Simulation summary

Formula & Symmetry & Case & Functional & Remark & Result \\
\hline
MgZnO$_2$ & C2/m, no. 12 & neutral O monovacancy (next to 4 Mg and 2 Zn), 24-atom host supercell & r2SCAN meta-GGA & - & mean outward shift of the defect site's first shell of neighbours -0.038 Å; largest shift of a host atom 0.430 Å \\
marcasite-type FeSe2 & Pnnm & neutral Fe vacancy, 24-atom cell & DFT (PBE) & doubtful: the moment doesn't fit the electron count, so bands are partly filled on this k-mesh & net spin moment of the cell 1.171 μB; largest spin moment on one atom 0.331 μB \\
ordered MoSe$_{0.5}$S$_{0.5}$Te & - & atomically thin sheet & DFT (PBEsol) & doubtful & ionization energy 5.72 eV \\
Nb$_2$C (11$\bar{2}$0) surface & P$\bar{3}$m1, no. 164 & 7.8 Å thick layer & DFT (PBEsol) & - & density of states within about 0.2 eV of the Fermi level 0.637 states/eV per atom \\